Calculated properties

vitreous Na₂Si₂O₅, reaction Si-O + HF → Si-F + H-O of one molecule with one Si-O bond, at a typical Si–O–Si linkage of 128°, breaking bond 1.67 Å, target Si bonded to 4 O, leaving O to 2 Si | rev-vdW-DF2 on r²SCAN+rVV10 geometries (remark: not checked against measurements; a learned potential made the glass; other bonds change too; the search is unsure in glasses with a metal) | initial-state energy (molecule next to the bond) referenced to the free gas and the bare glass: -0.94 eV
F-terminated diamond(111) with a single F on every uppermost C atom, etch step (*C)3CF + HF(g) → (*C)2CF2 + *CH (HF breaking the C-C back bond), cell area 0.88 nm² | HSE06-D3(BJ)//r²SCAN+rVV10 with a CCSD(T) cluster correction (remark: not checked against measurements) | ΔE_ads prior to reaction (< 0 when bound): -0.06 eV | product energy relative to the separated reactants: 8.27 eV
[TaO(C₆H₄NO₂)(OH)₃]− in water, distorted octahedral, singlet, ligand bound by 1 carboxyl O and 1 ring N; ligand, in any protonation state: picolinate | ωB97M-V/SMD//B3LYP-D4 with no outer waters | HOMO energy: -9.986 eV | energy of the lowest unoccupied molecular orbital (which may be diffuse): 0.185 eV | ΔG_solv (implicit solvent): -336.3 kJ/mol | μ about the COM: 19.27 D
added chlorine atom in amorphous W₆₄B₂₀N₁₆, in one cell, at the most stable site, with nearby atoms W 2.40, W 2.47, W 2.48, N 2.72, W 2.77 Å away | r2SCAN (remark: a most stable site has a host atom moved to another place, and a lower one may have been missed; a learned potential made the glass) | ν_min of the three Cl modes (host fixed): 205 cm⁻¹ | second-highest of the three vibrational frequencies of Cl in the frozen host: 298 cm⁻¹ | highest of the three Cl vibrational frequencies with host atoms fixed: 374 cm⁻¹